Computed values

Calculations on AlCl(OH2) → AlCl + H2O (gas phase) with CCSD(T)//ωB97X-D3(BJ) (remark: not checked against measurements) yield a bond dissociation energy D_0 of 0.27 eV.